Simulation summary

DFT-r2SCAN gives a substitutional platinum impurity at the titanium site (Pt_Ti) in tetragonal barium titanate (P4mm, no. 99) (remark: the perfect host is probably unstable at 0 K; the spin is unsure) a Pt local moment for q = +3 (PAW sphere) of 0.84 μ_B, a Pt local moment for q = +2 (PAW sphere) of 0.65 μ_B, a Pt local moment for q = +1 (PAW sphere) of 0.36 μ_B and a Pt local moment for q = -1 (PAW sphere) of 0.61 μ_B.